Computed values

Hole-type charge carriers in GaCdPS (R3m, No. 160) was studied in r2SCAN with spin–orbit coupling, where its highest power factor over relaxation time (with a coefficient of at least 100 microvolt per K, 600 K) equals 27 ×10¹⁰ W/(m K² s).
Within r²SCAN, Al₂AuAgO₄ (P6̄m2, No. 187) is found to have a volume of 11.1 Å³/atom.